DFT results

Task: estimate the r2SCAN+rVV10 result for Zn₄SSe₂Te(112̄0) surface (P3m1, No. 156) (4.1 Å film).
Answer: computed min. direct gap 3.191 eV

Task: estimate the WC result for Li incorporated on the Cu sublattice (LiCu) (site 1 of 2) in BaSr₃Cu₂O₆ (C2, No. 5) (25% Li).
Answer: D(E) averaged from about 0.4 eV below to about 0.4 eV above EF 0.129 states/eV per atom

Task: estimate the PBE result for HfTiN2 (P4/mmm) (remark: doubtful: it includes the strain energy of another functional's geometry).
Answer: ΔHf -1.84 eV/atom

Task: estimate the SevenNet-0 (machine-learned potential) result for PbSnTe2 (R-3m).
Answer: cell volume per atom 34.1 A^3/atom

Q: What does r2SCAN give for S incorporated on the Te sublattice (STe) in HfZrSe₃Te (P3m1, No. 156) (1 in 4)?
A: The D(E) averaged from about 0.4 eV below to about 0.4 eV above EF is 0.116 states/eV per atom.

Task: estimate the r2SCAN result for neutral antisite Ca on the Li sublattice (CaLi) (next to 3 Li and 3 Si) in Li₄CaMgSi₂ (R3m, No. 160) (32-atom cell).
Answer: D(E) averaged from about 0.4 eV below to about 0.4 eV above EF 0.144 states/eV per atom

Q: What does PBE give for zinc-blende aluminium nitride(110) surface (14.0 Å film)?
A: The E_vac − E_CBM is 2.96 eV.
In the lab, AlN (wurtzite, P63mc) shows an electron affinity of 1.9 eV (298 K).

Q: What does r2SCAN give for Al₄P₃As(010) surface (Cm, No. 8) (3.9 Å film)?
A: The ionization potential (IP) is 6.21 eV.